r2SCAN on r2SCAN+rVV10 geometries predicts that a Ti atom (bonded to 4 Cl, and to O of the surface) of intact adsorbed TiCl4 on Ir(111), with a quarter layer of O in fcc hollows (2×2) (coverage 0.98 per nm²) has a Q_Bader of Ti (ground state) of 2.00 e, a Q_Bader of Ti (final state, incl. core-hole charge) of 1.64 e and a number of electrons gained by the adsorbate on core-hole formation from Bader analysis, which overestimates the charge transfer of 1.13. r2SCAN on r2SCAN+rVV10 geometries predicts that a Ti atom (in I3Ti; bonded to 3 I, and to 2 Ru and 2 Al of the surface) of reacted TiI4 (split into I3Ti (on Al and Ru) and I (on Al and Ru)) on bare RuAl (110) substrate (coverage 1.00 per nm²) (remark: other products may be lower) has a Q_Bader of Ti (ground state) of 1.32 e, a Q_Bader of Ti (final state, incl. core-hole charge) of 0.94 e and a number of electrons gained by the adsorbate on core-hole formation from Bader analysis, which overestimates the charge transfer of 1.26. r²SCAN predicts that Ti_Ga at the ISF on the (111) plane in GaSb (F-43m) (charge +1) has a Bader charge of Ti at the site nearest the fault plane of 1.35 e, a d_min(Ti–X) at the site nearest the fault plane, X = any neighboring atom of 2.691 Å, a Bader charge on Ti in the bulk-like region far from the fault of 1.35 e and a shortest interatomic distance to Ti at a site far from the fault of 2.692 Å. r2SCAN on r2SCAN+rVV10 geometries predicts that a surface Ti atom (bonded to 5 N, and to F of the adsorbate; 0.1 Å below the adsorbate-free surface's top heavy atom; one of 4 alike) beside intact adsorbed SiF4 on bare TiN(100) (coverage 0.86 per nm²) has a Q_Bader of Ti (ground state) of 1.85 e and a Q_Bader of Ti (final state, incl. core-hole charge) of 1.47 e. r2SCAN on r2SCAN+rVV10 geometries gives a surface Ti atom (bonded to 8 Si, and to Cl of the adsorbate; level with the adsorbate-free surface's top heavy atom; one of 3 alike) beside reacted SiHCl3 (split into Cl2HSi (on Si and Ti) and Cl (on Ti)) on bare C54-TiSi2(001) (coverage 0.64 per nm²) (remark: the thin slab distorts; the surface is metastable, as it has a lower form; other products may be lower) a Q_Bader of Ti (ground state) of 1.28 e, a Q_Bader of Ti (final state, incl. core-hole charge) of 0.88 e and a range of initial-state Ti 2p3/2 core-level shifts among like atoms (max − min) of 0.24 eV. r²SCAN gives an excess Ti atom in non-crystalline Ta2N (relaxed from the largest voids, mean over sites) (remark: a learned potential made the glass) a QB(Ti) at the TS of the lowest-Ea hop of 1.30 e, a VB(Ti) at the TS of the lowest-Ea hop of 10.2 Å³, a local moment on the Ti atom at the top of the lowest migration barrier of 0.0 Bohr magnetons and a nearest-neighbor distance of Ti at the saddle point of the lowest-barrier hop of 1.95 Å. r²SCAN predicts that a Ti atom (bonded to 2 O at 1.86 to 2.00 Å and 5 N at 2.10 to 2.42 Å; bonded to the added O; in the electrode's outer plane) at interstitial O (1.9 Å into the amorphous ZrO2 from the electrode's outer plane) in a stack of a-ZrO2 between two TiN(001) contacts (5.2 extra O/nm²) (remark: one small model of the interface; includes a wider rearrangement of the stack) has a topological (Bader) charge of Ti in the ground state of 2.11 e. r2SCAN+rVV10 predicts that Ti adatom on free-standing O-doped 1H-MoTe2 monolayer (one upper-face Te replaced by O) (where it lands from above) has a Bader charge on the Ti atom of 1.37 e, a Ti magnetic moment (Hirshfeld) of 0.17 Bohr magnetons, a total spin magnetic moment of 0 Bohr magnetons, a minimum Ti–O distance of 2.06 Å, a minimum Ti–Mo distance of 2.39 Å and a minimum Ti–Te distance of 2.63 Å.